{"compound": "Ge(100)-(2×1), with one H on each dimer atom", "system": "etch step (*Ge)2(*GeH)GeH + HCl(g) → (*Ge)(*GeH)GeHCl + *GeH (HCl breaking the Ge-Ge back bond), 1.28 nm² cell", "method": "RPBE//r²SCAN+rVV10", "remark": "not checked against measurements", "E_ads of the reactant (negative if bound) [eV]": 0.15, "product energy relative to the separated reactants [eV]": 0.54}
{"compound": "α-quartz SiO2(0001) with 9.7 F per nm²", "system": "etch step (*O)2SiF2 + ClF3(g) → (*O)SiF3 + *OClF2 (ClF3 breaking the Si-O back bond), in-plane supercell area: 1.44 nm2", "method": "ωB97M-V//r²SCAN+rVV10", "remark": "not checked against measurements", "reactant adsorption energy before reaction (negative means binding) [eV]": -0.27}
{"compound": "F-Si(100) surface (2×1, 1 F on each dimer atom)", "system": "etch step (*Ge)(*Si)(*SiF)SiF + HF(g) → (*Ge)(*SiF)SiF2 + *SiH (HF breaking the Si-Si back bond; Ge in place of one of the site's Si neighbours), lateral cell size: 1.18 nm²", "method": "rev-vdW-DF2//r²SCAN+rVV10", "remark": "not checked against measurements", "E_ads of the reactant (negative if bound) [eV]": -0.36, "product energy relative to the separated reactants [eV]": -0.70}
{"compound": "H-covered 4H-SiC(000-1) with bilayer steps, apart from the reacting sites", "system": "reaction BH3(g) → BH2* + H* (dissociative adsorption; BH2 goes to the C atom and H to the Si atom) at an atom of a step's edge and a top atom bonded to it (bare Si and bare C), 2.62 nm² simulation cell", "method": "RPBE//r²SCAN+rVV10", "remark": "not checked against measurements", "reactant adsorption energy (negative if bound) [eV]": -1.62, "reaction energy from separated reactants to product [eV]": -2.72}
{"compound": "(0001)-oriented β-Si3N4 with a mixed surface termination of F (6.0 per nm²) and NH (6.0 per nm²)", "system": "etch step (*N)SiF3 + CHF3(g) → *N(CHF2) + SiF4(g) (CHF3 breaking the last Si-N back bond; once the site has reacted with 2 HF), in-plane supercell area: 1.50 nm2", "method": "ωB97M-V//r²SCAN+rVV10", "remark": "not checked against measurements", "reactant adsorption energy before reaction (negative means binding) [eV]": -0.37, "reaction energy from the separated reactants to the separated products [eV]": -0.37, "overall reaction energy at the most favorable site found, separated reactants to separated products [eV]": -0.61, "final-state energy before desorption, relative to the separated reactants [eV]": -0.70}
{"compound": "2×1-reconstructed Si(001), otherwise H-terminated", "system": "reaction Ga(CH3)3(g) → Ga(CH3)2* + CH3* (dissociative adsorption; Ga(CH3)2 goes to the Ge atom and CH3 to the Si atom) at the two atoms of one dimer (bare Si and bare Ge), 2.36 nm² simulation cell", "method": "RPBE//r²SCAN+rVV10", "remark": "not checked against measurements", "reactant adsorption energy (negative if bound) [eV]": 0.22, "reaction energy from separated reactants to product [eV]": -1.80}
{"compound": "hydroxylated monoclinic HfO2(001) surface with a bridging OH density of 7.6 nm⁻²", "system": "reaction O-H* + ZnEt2 → O-ZnEt* + C2H6 (first ligand exchange), 1.06 nm² simulation cell", "method": "rev-vdW-DF2//r²SCAN+rVV10", "remark": "not checked against measurements", "reactant adsorption energy (negative if bound) [eV]": -0.80, "reaction energy from separated reactants to separated products [eV]": -1.78, "product-complex energy relative to the separated reactants (products adsorbed, not yet desorbed) [eV]": -2.07, "energy of desorption of the gaseous product [eV]": 0.29}